Computed values

With r2SCAN+D4, we obtain for tetragonal BiCl$_2$O$_2$Y (P4/nmm, #129) a volume of 17.7 A^3/atom.